Computed values

According to rVV10, Bi substituting for Sn in ZrSnS2Se2 (P-1) (1 in 4) has a DOS near E_F (about ±0.4 eV) of 0.391 states/eV per atom.
According to evGW@r2SCAN, monoclinic BiSbSi2O7 (C2) has a calculated E_g of 4.30 eV.
At the DFT (r2SCAN) level, monoclinic Bi2In3Ca (001) (C2/c) (4.5 Å film) shows an E_surf of 0.46 J m⁻².
At the DFT (LDA) level, trigonal Mg2SrAs2 (10-11) (P-3m1) (10.1 Å film) (remark: doubtful: it includes the strain energy of another functional's geometry) shows an E_surf of 0.67 J m⁻².
At the hybrid DFT (HSE06) level, Te_As (site 3 of 3) in monoclinic AlGa2As3 (Cc) (1 in 24) (remark: doubtful: it includes the strain energy of another functional's geometry) shows an energy of substitution of 1.40 eV.
At the hybrid DFT (HSE06) level, N substituting for O (2-fold site) in NaInGe2O6 (C2/c) (1 in 24) shows a calculated maximum gap around the Fermi energy of 3.042 eV, a calculated HOMO-LUMO gap of 3.042 eV and a net spin magnetization integrated over the cell of 1 Bohr magnetons.
According to DFT (LDA), the (110) surface of TiNbVIr (F-43m) (13.1 Å film) (remark: doubtful: it includes the strain energy of another functional's geometry) has an E_surf of 2.81 J m⁻².
At the DFT (r2SCAN) level, monoclinic HoNa3Cl6 (P21/c) shows a largest on-site spin moment of 3.874 Bohr magnetons.
At the SevenNet-0+D3(BJ) (machine-learned potential) level, monoclinic Sr4SiGeO8 (Pc) shows a volume per atom of 14.6 Å³/atom.
At the TASK level, a neutral Al-on-Sc antisite (site 4 of 4) in Sc7AlN8 (Pmmm) (32-atom cell) shows a calculated maximum gap around the Fermi energy of 1.081 eV and a calculated HOMO-LUMO gap of 1.081 eV.
According to hybrid DFT (HSE06), neutral O_i in tetragonal CuAu6Pd (P4/mmm) (32-atom cell) has a DOS near E_F (about ±0.4 eV) of 0.238 states/eV per atom.
According to HISS, tetragonal Fe2RuZr3 (101) (P4/mmm) (6.0 Å film) has a calculated E_g of 0.00 eV.
According to HISS+SOC, rhombohedral MoVTaC2 (R3m) has a DOS near E_F (about ±0.2 eV) of 0.494 states/eV per atom.
According to DFT-PBEsol, monoclinic PtSrBaO3 (C2/m) has a lowest zone-center optical phonon frequency (negative if imaginary) of 74.74 cm⁻¹.
According to DFT (r2SCAN), Te_As (next to 1 Al and 3 Ga) in monoclinic Al2Ga3PAs4 (Cm) (1 in 12) has a lattice constant a of 6.941 Å, a b of 19.98 Å, a lattice parameter c of 4.049 Å, an average distance from the impurity site to the 4 nearest atoms of 2.696 Å and a relative change in mean atomic volume of 2.511 %.
At the DFT-PBEsol level, tetragonal AlRu4Ta2Ti (P4/mmm) shows a lowest zone-center optical phonon frequency (negative if imaginary) of 67.78 cm⁻¹.
According to DFT (r2SCAN), Zn_In (next to 2 Ca, 8 In and 2 Rh) in orthorhombic In4RhCa (Pmma) (1 in 16) has a DOS near E_F (about ±0.4 eV) of 0.295 states/eV per atom.
At the HISS level, the (11-20) surface of Ti4AlC2S (P-6m2) (7.8 Å film) shows a vacuum work function of 3.28 eV.
At the DFT (r2SCAN) level, Ca_Mg in wurtzite MgSe (P63mc) (1 in 18) shows a lattice constant a of 4.252 Å, a lattice parameter c of 6.831 Å, an average distance from the impurity site to the 4 nearest atoms of 2.791 Å and a relative change in mean atomic volume of 1.657 %.
At the OFR2 level, tetragonal Al4GaIr (010) (I41/amd) (8.4 Å film) shows a DOS near E_F (about ±0.2 eV) of 0.401 states/eV per atom.
According to DFT-PBEsol, tetragonal Sc5GeTe4 (I4/m) has a formation energy of -1.16 eV/atom.
According to PET-MAD-S 1.6 (machine-learned potential), a neutral Po vacancy in a sheet of RhPoBr (36-atom cell, from the pure elements) has a defect formation enthalpy ΔH_f of 2.79 eV.
At the DFT-PBEsol level, Sc_Zr in cubic BiGaZr6 (Pm-3) (1 in 24) shows an energy of substitution of -0.07 eV.
According to DFT-PBEsol, Ag_In in cubic InPt7 (Fm-3m) (1 in 4) (remark: doubtful) has an energy of substitution of 1.18 eV.